DFT results

According to r2SCAN, Al2CoZr6 [P-62m] has a density of 6.04 g/cm³, a decomposition energy (negative if stable) of 9 meV/atom, a cohesive energy E_c of 5.45 eV atom⁻¹ and a total DOS at the Fermi energy of 1.00 per eV per atom. Experimentally, Al2CoZr6 (P-62m) has a density of 6.08 g/cm³ (β1-K2UF6 type, X-ray density, X-ray powder diffraction).